Computed values

When an ilmenite-type LiO3Ta(11-20) slab (10.5 Å film) is calculated with PET-OMat-S (machine-learned potential), the surface energy is 0.9 J/m2.